Calculated properties

When a hydroxyl's H at an O vacancy holding two H (charge +2) in amorphous indium-gallium oxide (1:5 In:Ga) is calculated with HSE06 on r2SCAN geometries (remark: such values missed their lab check, which had only other elements; a learned potential made the glass; some sites include a lasting rearrangement of the glass), the absolute ²H quadrupole coupling constant C_Q, averaged over 9 sites is 0.218 MHz, the smallest ²H NMR quadrupolar coupling magnitude C_Q in a set of 9 sites is 0.166 MHz, the highest absolute value of C_Q(²H) across 9 sites is 0.291 MHz and the 1σ spread in the magnitude of C_Q(²H) across 9 sites is 0.040 MHz.
We ran r2SCAN+rVV10 on a single tungsten adatom on Cu(111) whose surface layer is a quarter Bi (remark: functionals disagree on its spin; the added element's arrangement is assumed) and found that its minimum adatom–Cu distance at the TS of the lowest-barrier hop is 2.34 angstrom, its height h at the TS of the most favorable hop, above the top atom of the clean surface is 0.88 angstrom, its Bader charge in the transition state (TS) of the easiest hop is 0.32 e and its abs(μ_spin) on the adatom (Hirshfeld, easiest-hop saddle) is 2.61 μ_B.
When a Si vacancy near the interface between SiO2 and relaxed Si0.25Ge0.75(001) (Si0.25Ge0.75 side of interface 1, d = 8.0 Å, NN = 3 Ge + 1 Si) is calculated with DFT (r2SCAN) (remark: one site in one model; shallow levels aren't counted; includes a wider rearrangement of the stack), the charge state with minimum formation energy at the Si0.25Ge0.75 VBM is -1 e and the stable charge state at the CBM of Si0.25Ge0.75 is -2 e.
We ran hybrid DFT (HSE06) on a nickel-on-zirconium substitution in monoclinic zirconia [P21/c, no. 14] (charge 0, spin 1, about C1 symmetry, nucleus: O with 3 Zr at 2.03 to 2.18 Å, 4.52 Å from the atom with the most spin) (remark: a lower, rearranged state exists) and found that its net p-electron spin within the atom's projector augmented-wave sphere is 0.025 electrons.
We ran optB88-vdW//rev-vdW-DF2 on RhCl(CO)2* + O* → RhCl(CO)* + CO2* on Rh(111) predosed to 9.9 O per nm² (surface cell area 1.01 nm²) (remark: the same calculation in rev-vdW-DF2 missed its lab check on clean surfaces' barriers; the layer rearranges into a higher form than its reference, and a lower one may exist; the search may have missed a lower arrangement of the layer; the barrier may be too low, as DFT didn't follow the whole path; DFT didn't follow the whole path) and found that its Ea relative to separately adsorbed reactants is 1.32 eV.
We ran DFT (r2SCAN) on a Ga atom (bonded to 5 O at 1.82 to 2.21 Å) in amorphous Ga2O3 (a-Ga2O3) (melt-quench model no. 7, without defects) (remark: such values missed their lab check; a learned potential made the glass; the sign means little, as η is near 1) and found that its NQCC C_Q for Ga-71 is 15.8 MHz and its ηQ is 0.92.
When a manganese-on-aluminum substitution in sapphire (alumina) (spin state with total moment 4 μB for defect charge 0 and 5 μB for defect charge -1) is calculated with DD-r2SCAN, the (0/-) defect level above the top of the valence band is 4.55 eV and the (0/-) defect level below the bottom of the conduction band is 5.60 eV.
We ran r2SCAN+rVV10 on rev-vdW-DF2 geometries on an ordered monolayer of the amine C12H27N (R-NH2 → RNH2*, R = dodecyl) on bare Ir(111) substrate (3.93 × 10¹⁴ molecules/cm², 1 per cell) (remark: this kind of calculation missed its lab check; such changes were mostly too negative) and found that its work function difference (coated minus uncoated) is -3.15 eV.
We ran DFT (r2SCAN) on interstitial fluorine in IrSi (iridium monosilicide) [Pnma, no. 62] (kick-out configuration with F on the Si site, in equilibrium with 1 bar HF and 1 bar H2, provided no compound precipitates) (remark: not checked against measurements) and found that its log₁₀ solubility of F (F/host atomic ratio) at 100 °C is -48.4, its log₁₀ solubility of F (F/host atomic ratio) at 400 °C is -28.9 and its log₁₀ solubility of F (F/host atomic ratio) at 800 °C is -19.8.
We ran DFT (r2SCAN) on an O atom (bonded to 3 Ga at 1.89 to 1.92 Å) in amorphous indium-gallium oxide (1:1 In:Ga) (melt-quench model no. 7, without defects) (remark: such values missed their lab check; a learned potential made the glass) and found that its C_Q(¹⁷O) is 6.31 MHz and its ηQ is 0.22.
We ran DD-PBE0 on r2SCAN geometries on amorphous GeSe with one added Ru atom (0 charge state, average over supercells) (remark: not checked against measurements; a learned potential made the glass; a saddle is unconfirmed) and found that its migration barrier over 10 Å from the lowest-energy site is 2.65 eV.
We ran hybrid DFT (HSE06) on a gadolinium-on-tin substitution in ordered inverse spinel zinc orthostannate [P4122, no. 91] (chemical potentials referenced to the elemental phases) (remark: the guest's 4f shell is frozen; not checked against measurements) and found that its formation energy (EF = Eg/2) is -2.16 eV, its thermodynamically stable charge state at EF = E_VBM + Eg/2 is -1 e, its defect formation energy ΔHD,q (q = +1, EF = EV) is -2.07 eV and its defect formation energy ΔHD,q (q = -1, EF = EV) is -0.51 eV.